| compound | symmetry | case | functional | result |
|---|---|---|---|---|
| ZrPtSe3Te | #8 | - | r2SCAN+D3(BJ) | average DOS within approximately ±0.4 eV of the Fermi level 0.198 states/eV per atom |
| silicon monosulfide | #36 | 2D form, 2 layers | r2SCAN+D3(BJ) | cleaving energy 0.26 J/m² |